According to r²SCAN+rVV10, a Si atom (in C6H18ClInSbSi2; bonded to 3 C and Sb; one of 2 alike) of the adsorbed product of the step O-InCl2* + Sb(SiMe3)3 → O-InCl(Sb(SiMe3)2)* + SiMe3Cl (earlier: InCl3 monomer binds at O-H and loses Cl as HCl) on α-cristobalite SiO₂ (101) with silanol number α_OH = 4.9 nm⁻² (single silanols) (0.61 nm⁻² coverage) (remark: the product may have lower forms) has a length of the shortest silicon–carbon bond of 1.86 Å, a longest Si–C bond length of 1.87 Å, a d_Si-Sb of 2.62 Å and a height h above the top non-H atom of the adsorbate-free slab of 2.7 Å.
According to r²SCAN+rVV10, a Si atom (bonded to 3 C and Cl) of intact adsorbed SiMe3Cl on clean h-La₂O₃(0001) surface (0.83 nm⁻² coverage) (remark: at best metastable, as a reacted form is lower) has a length of the shortest silicon–carbon bond of 1.86 Å, a longest Si–C bond length of 1.87 Å, a d_Si-Cl of 2.11 Å and a height h above the top non-H atom of the adsorbate-free slab of 3.3 Å.